Q: What does r2SCAN+rVV10 give for carbon diselenide (space group P4_2/mnm) (under an applied pressure of 2 GPa)?
A: The computed energy gap is 1.74 eV.

Q: What does PBEsol give for HfCoPdIn (space group P-43m)?
A: The computed energy gap is 0.00 eV.

Task: estimate the LAK result for Nb2PtPd3 (space group Pmm2).
Answer: computed energy gap 0.00 eV

Task: estimate the HSE06 result for ZrO2 (space group Pca21) (+3% biaxial strain in the (010) plane).
Answer: computed energy gap 5.55 eV
In experiments on unstrained ZrO2 (phase not stated), the band gap is 5.8 eV.

Task: estimate the rev-vdW-DF2 result for Sc2Si4O11 (space group P-1) (+1.6% uniaxial strain along [100], other dimensions held).
Answer: computed energy gap 4.13 eV

Task: estimate the WC result for V2PdAuNi8 (space group P-4m2).
Answer: computed energy gap 0.00 eV

Q: What does HSE06 give for ordered Mg0.2Zn0.8S0.8Te0.2 (space group Imm2)?
A: The computed energy gap is 1.83 eV.

Task: estimate the HISS+SOC result for NiPtBi3 (space group P2_1/m).
Answer: computed energy gap 0.00 eV

Task: estimate the GW (G0W0 from r2SCAN) result for lead zirconate (space group Pbam) (under biaxial strain of +2% in the (001) plane).
Answer: computed energy gap 3.75 eV

Q: What does LDA (VWN) give for Zr3PtNiCuAl3 (space group P-6)?
A: The computed energy gap is 0.00 eV.

Q: What does HSE06 give for Ca2PtAu (space group Amm2)?
A: The computed energy gap is 0.00 eV.

Q: What does HSE03 give for AlInSi2Te6 (space group P312)?
A: The computed energy gap is 1.04 eV.

Q: What does HSE06 give for LuTaSe4 (space group P2/c)?
A: The computed energy gap is 1.16 eV.

Task: estimate the vdW-DF-cx result for CdZn2S2Se (space group R3m).
Answer: computed energy gap 0.78 eV

Task: estimate the LDA result for Nb4Mo3Ni2 (space group P-3m1) (uniaxially strained by -1.5% along [1-100]).
Answer: computed energy gap 0.00 eV

Task: estimate the SCAN0 result for ordered YSc0.5In0.5N2 (space group C2).
Answer: computed energy gap 2.83 eV

Q: What does HSE06 give for 3R-LaCuO2 (under biaxial strain of -3% in the (11-20) plane)?
A: The computed energy gap is 3.63 eV.

Q: What does HSE06+D3 give for W2TiS5Te (space group Cm)?
A: The computed energy gap is 0.75 eV.

Task: estimate the LDA result for TlAlPo2 (space group I4/mcm) (ε_biax = +4.5% in the (001) plane, all other strains zero) (remark: doubtful: the gap is so narrow that the bands may be crossed or inverted).
Answer: computed energy gap 0.13 eV

Task: estimate the HSE06 result for Pb4HgS5 (space group R-3m).
Answer: computed energy gap 1.02 eV

Task: estimate the PBEsol result for W4NbMo5 (space group P4/mmm) (same cell size and shape as Ta4NbMo5).
Answer: computed energy gap 0.00 eV

Task: estimate the HSE12s result for ZrNbSe3Te (space group Pm) (-3% biaxial strain in the (001) plane).
Answer: computed energy gap 0.00 eV

Q: What does HSE06 give for MoPdTe4 (space group P2_1/c)?
A: The computed energy gap is 0.00 eV.

Q: What does HSE06 give for TaW3Se5Te3 (space group P3m1)?
A: The computed energy gap is 0.00 eV.

Q: What does HISS+SOC give for SbS (space group P-3m1) (remark: doubtful: the k-points may have missed a band edge, or a crossing of bands)?
A: The computed energy gap is 0.16 eV.

Q: What does GW (G0W0 from PBEsol) give for ordered Cs0.5Li0.5O4Br0.5Cl0.5 (space group R3m)?
A: The computed energy gap is 6.59 eV.

Task: estimate the PBEsol+DMFT result for Fe2NiB2 (space group P4/mbm).
Answer: computed energy gap 0.00 eV

Task: estimate the SCAN+rVV10 result for InAl2GaAs2Bi2 (space group Cm).
Answer: computed energy gap 0.00 eV

Q: What does HSE06 give for Fe3Co6Ni2Pd4 (space group P1)?
A: The computed energy gap is 0.00 eV.

Task: estimate the HSE06+D3 result for Zr2Pt3S5Se5 (space group P3m1).
Answer: computed energy gap 0.60 eV

Q: What does N12 give for BaSrAu2Sn (space group C2) (ordered Imm2 structure with 100% unlike-atom pairs)?
A: The computed energy gap is 0.00 eV.

Q: What does PBEsol give for NpB2 (space group P6/mmm)?
A: The computed energy gap is 0.00 eV.